Calculated properties

compound, symmetry, case, theory, remark, result
alpha-tellurium(IV) oxide, -, K_Te defect, HSE06, -, "d_min(K–O), q = +1 2.50 angstrom; displacement of K from the lattice site in charge state +1 0.56 angstrom; d_min(K–O), q = -1 2.50 angstrom; displacement of K from the lattice site in charge state -1 0.63 angstrom; d_min(K–O), q = -3 2.53 angstrom; displacement of K from the lattice site in charge state -3 0.66 angstrom"
diamond-cubic germanium, Fd3̄m, "Co_Ge defect, at the measured lattice, charge 0, spin 1/2, about C3v symmetry, nucleus: Ge with 4 Ge at 2.44 to 2.46 Å, 3.99 Å from the atom with the most spin, mean of 3 alike", r²SCAN on HSE06 geometries, may be spin-contaminated; the isotropic part lacks core polarization, isotropic component of the germanium-73 hyperfine tensor -8.08 MHz; anisotropic ⁷³Ge hyperfine coupling constant b (A∥ = a + 2b) 0.07 MHz
amorphous oxide with a metal composition of In:Ga:Zn = 1:1:2, -, "Zn atom (bonded to 4 O; 3.70 Å from the defect) at an O vacancy (charge 0; the missing O was bonded to 2 In, 1 Ga and 1 Zn; nearest metals Ga at 1.6 Å, In at 1.9 Å, Zn at 2.3 Å, In at 2.7 Å and Ga at 3.0 Å)", LAK on r²SCAN geometries, such values missed their lab check; a learned potential made the glass; includes a lasting rearrangement of the glass, C_Q (e²qQ/h) of ⁶⁷Zn -15.4 MHz
cubic cobalt monoaluminide, Pm3̄m, "one P atom captured by the Co monovacancy, P next to 8 Al and 6 Co", r2SCAN, "run without spin, though r2SCAN would give the crystal moments", ħω_min of the three P normal modes (frozen host) 32 meV; energy quantum of the second-highest of the three localised phosphorus vibrations with the host held fixed 32 meV; vibrational quantum hν of P in a rigid host (stiffest of three modes) 32 meV
Ru(acac)2(CO)₂* → Ru(acac)(CO)₂* + acac* (acac = acetylacetonate) on Ru(0001) with a preadsorbed Zn layer of 15.7 per nm², -, "1.59 nm² cell, acac: acetylacetonate", RPBE//rev-vdW-DF2, "DFT didn't follow the whole path; the reactant is unbound in this method, so this means little", "forward barrier E_a,fwd, referenced to the adsorbed reactant 1.92 eV"
Al₂O₃ film on the Si(001) substrate, -, O atom (bonded to 1 Si at 1.58 Å and 1 Al at 1.77 Å with an angle of 148°; 3.0 Å from the defect's centre; 0.2 Å into the amorphous Al2O3 from the interface) at a Si dangling bond (backed by two Si and one O) with P in place of the Si (charge -2; 0.5 Å into the Si from the interface) in a stack, HSE06, one small model of the interface; includes a wider rearrangement of the stack; the defect has rebonded away from its first site, ground-state IAO charge of O -0.94 e
amorphous InGaO_x (In/Ga = 1/2), -, "Ga atom (bonded to 5 O; 3.73 Å from the defect) at an O vacancy (charge +2; the missing O was bonded to 2 In and 1 Ga; nearest metals In at 1.6 Å, Ga at 2.6 Å, In at 2.6 Å, Ga at 3.1 Å and Ga at 3.6 Å)", r2SCAN, "not checked against measurements; a learned potential made the glass; includes a lasting rearrangement of the glass; without the cell's charged background, about 0.2 eV higher per unit of positive charge; with the core hole its sign may differ", Ga 1s XPS binding energy shift (initial-state approximation) referenced to the mean of all Ga sites in the defect-free film -0.67 eV; initial-state Ga 1s core-level binding energy shift relative to the same atom in the defect-free structure -0.07 eV
polar orthorhombic (Pca21) ZrO2 with Ce on 12.5% of the cation sites, -, "(111) film at +2% biaxial strain, one quasi-random Zr28Ce4O64 cell, uniform polarization reversal with the polar and spacer layers swapping roles", r²SCAN+rVV10, this method missed its lab check; real films switch at far lower fields, "theoretical intrinsic coercivity from the steepest slope of the polarization-reversal path, forward 4.6 MV/cm; backward-switching intrinsic E_c, from the steepest gradient of the energy–polarization path 3.9 MV/cm"
parallel bilayer of CdI2-type ZnBr2 on PtSe2 midway between AbC AbC and AbC BcA stacking, -, "sites lettered from the bottom, anions in capitals, strained to a common lattice", HSE06-D3(BJ) on r²SCAN+rVV10 geometries, not checked against measurements, electrostatic potential of the top vacuum region relative to the bottom one 136.3 mV
"HfO₂(1̄11) (monoclinic, hydroxylated, 2.3 terminal OH nm⁻² + 2.3 bridging OH nm⁻²)", -, "N atom (in C12H29N3Ta; bonded to 2 C and Ta) of the adsorbed product of the step O-H* + Ta(NtBu)(NEt2)3 → O-Ta(NtBu)(NEt2)2* + HNEt2, coverage 0.76 per nm²", HSE06 ΔSCF on r²SCAN+rVV10 geometries, "its lab check passed, but had no case like this; the product may have lower forms", "N 1s binding energy (referenced to the vacuum level of the adsorbate-free surface, calibrated to one measured line) 403.06 eV"
amorphous Ga-Zn oxide (Ga:Zn = 1:1), -, "O atom (bonded to 1 Ga and 3 Zn; to 4 Zn without the defect; 2.78 Å from the defect) at an O vacancy (charge 0; the missing O was bonded to 2 Ga and 2 Zn; nearest metals Ga at 1.2 Å, Ga at 1.6 Å, Zn at 2.4 Å, Zn at 2.4 Å and Zn at 3.4 Å)", HSE06 on r²SCAN geometries, such values missed their lab check; a learned potential made the glass, ¹⁷O NMR quadrupolar coupling parameter C_Q -5.01 MHz
orthorhombic silicon carbodiimide nitride, Aea2, Mg_Si defect, DD-RSH-CAM, -, transition level ε(4+/+) measured from the VBM 1.25 eV; transition level ε(4+/+) measured down from the CBM 6.21 eV; transition level ε(+/0) measured from the VBM 1.32 eV; donor ionization energy (+/0) 6.14 eV; acceptor ionization energy (0/−) 1.84 eV; transition level ε(0/−) measured down from the CBM 5.61 eV
cubic Zn₄SeS₃, P4̄3m, "Mgᵢ defect, an ordered alloy", DD-RSH-CAM, -, "d_min(Mg–S), q = +2 2.61 angstrom"
missing Si atom close to the SiO₂/Si(111) heterointerface, -, "0.7 Å into the Si from interface 2, at a site bonded to 1 O + 3 Si", HSE06, one site in one model, "net spin moment, q = -2 0.00 μB; minimum cross-vacancy O-Si distance, q = -2 1.72 angstrom"
fifth transition state in the aqueous cleavage of the Si-Sn bond of SiH2(OH)-SnH3 (a cluster model of SiGeSn) by HF2⁻, -, "3 further explicit waters, etchant at 1 mol/L, associative path; at this point: 2 H transfers", B3LYP-D4/C-PCM, -, length of the Si–Sn bond to the leaving group 5.852 angstrom; absolute value of the imaginary frequency 1301 cm⁻¹
adsorbate-free Mo (110) facet, -, "Co atom (bonded to 5 C, and to Mo of the surface) of intact adsorbed dicobalt hexacarbonyl tert-butylacetylene, coverage 0.65 per nm²", PBEsol ΔSCF on r²SCAN+rVV10 geometries, "not checked against measurements; partly dissociated, with a bond stretched by over 18%; less sure for a transition metal in a compound", "core-level Co 2p3/2 binding-energy shift (relative to Co bonded to 5 C and Co in gaseous CCTBA, after adding the adsorbate-free surface's work function) -2.83 eV"
clean hexagonal La₂O₃(0001) surface after substitution of 1.7 O nm⁻² by 2 F each, -, 1.20 nm² cell, r²SCAN+rVV10, -, "energy of the highest occupied electronic state in the slab's upper half, with the vacuum level at zero -5.92 eV; LUMO level of the upper half of the slab relative to vacuum -1.60 eV"
monoclinic ZrO2, P21/c, "interstitial O, net spin 0 μB at charge 0 and 1 μB at charge -1", HSE06, "a lower electronic state was found; one charge is never the lowest (negative U); one vibration describes it poorly; the host also self-traps holes; such barriers missed their lab check, and real ones can be far lower", "ΔE_b for hole capture, q = -1 (classical, from potential energy curves along the configuration coordinate) 0.00 eV"
amorphous oxide with a metal composition of In:Ga:Zn = 10:1:1, -, "Ga atom (bonded to 4 O at 1.80 to 1.90 Å), defect-free, quenched sample 6", LAK on r²SCAN geometries, "such values missed their lab check; a learned potential made the glass; the sign means little, as η is near 1", ⁷¹Ga quadrupole coupling C_Q (eQV_zz/h) 11.8 MHz
amorphous In-Zn oxide (In:Zn = 2:1), -, "O atom (neighbours In at 2.02 Å (which has 4 O), In at 2.08 Å (5 O), In at 2.32 Å (6 O), In at 2.44 Å (6 O); 2.48 Å from the defect) at an O vacancy (charge +2; the missing O was bonded to 3 In; nearest metals In at 2.3 Å, In at 2.3 Å, In at 2.4 Å, Zn at 3.1 Å and In at 3.6 Å)", r²SCAN with a full core hole, such values missed their lab check; a learned potential made the glass, O K-edge XAS onset shift vs. the same atom in the defect-free structure -1.20 eV; O K-edge XAS centroid shift vs. the same atom in the defect-free structure -0.34 eV
Re_6 on clean NiAl(110), -, "lowest form found, unreacted with the surface", r²SCAN+rVV10, this method missed its lab check, "E_b/n relative to isolated adatoms (positive = attractive) 1.81 eV; E_f/atom, referenced to the bulk metal 2.04 eV; E_bind per atom, free-atom reference (positive = stable) 5.92 eV; energy required to break up into separate 4- and 2-atom clusters on the surface 2.74 eV; energy required to break up into separate 3- and 3-atom clusters on the surface 3.75 eV"
gaseous C2F4, -, name: tetrafluoroethylene, binary-encounter-Bethe (BEB) theory on G0W0 levels//ωB97X-D3(BJ), not checked against measurements, total electron-impact ionization cross section at 12 eV 0.109 Å²; total electron-impact ionization cross section at 15 eV 0.330 Å²; total electron-impact ionization cross section at 20 eV 1.07 Å²; total electron-impact ionization cross section at 30 eV 3.33 Å²; total electron-impact ionization cross section at 50 eV 6.00 Å²; total electron-impact ionization cross section at 70 eV 7.18 Å²
interstitial N₂ in an amorphous In–Ga–Zn oxide with atomic ratio In:Ga:Zn = 5:1:3, -, mean over sites beside voids, r²SCAN + transition-state theory, a learned potential made the glass; not checked against measurements; a lower hop is often missed; one hop doesn't show how mobile it is, "log10 of the lowest-barrier hop rate per second for N₂ migration, charge 0, at 100 °C -6.7; log10 of the lowest-barrier hop rate per second for N₂ migration, charge 0, at 250 °C -1.3; log10 of the lowest-barrier hop rate per second for N₂ migration, charge 0, at 400 °C 1.7"
adsorbate-free Al (111) facet, -, "Cl atom (bonded to Al of the surface; one of 2 alike) of the adsorbed product of the step SiH2Cl* → SiH2* + Cl* (earlier: SiH2Cl2 dissociates at its bond to Cl), coverage 0.91 per nm²", r²SCAN+rVV10, the product may have lower forms, Cl(adsorbate)-Al(surface) bond distance 2.19 angstrom; z coordinate relative to the highest non-hydrogen atom of the slab without adsorbate 2.5 angstrom